LaAs3O9 [C2221, No. 20] by r2SCAN -> density 4.16 g/cm³, decomposition energy (negative if stable) 31 meV per atom, E_coh 4.76 eV atom⁻¹
Ba3PbN [Pm-3m], (221) surface by r2SCAN -> surface energy σ 0.41 J m-2
OsSeS [Pca21, No. 29], (001) surface by r2SCAN -> surface energy σ 1.34 J m-2
Cu8Ta2WS12 [I-42m, No. 121] by r²SCAN+rVV10 -> V/N 20.3 Å3/atom